We ran DFT-r2SCAN on Mg4ZnCd2O7 (magnesium zinc cadmium oxide) (Cm) and found that its mean nearest-neighbour (NN) distance of zinc for a coordination number of 6 is 2.196 angstrom and its mean nearest-neighbour (NN) distance of cadmium for a coordination number of 6 is 2.280 angstrom.

We ran DFT-r2SCAN on ordered Pb5Zn0.5Cd0.5Te6 (C2/m) and found that its mean nearest-neighbour (NN) distance of zinc for a coordination number of 6 is 2.991 angstrom and its mean nearest-neighbour (NN) distance of cadmium for a coordination number of 6 is 3.104 angstrom.

We ran DFT-r2SCAN on Zn3Al2N4 (zinc aluminum nitride) (C2/c) and found that its mean nearest-neighbour (NN) distance of zinc for a coordination number of 6 is 2.512 angstrom.